{"compound": "NaSbN2", "space_group": "I-42d, No. 122", "system": "without spin polarization", "method": "r2SCAN", "atomic volume [Å3/atom]": 15.4}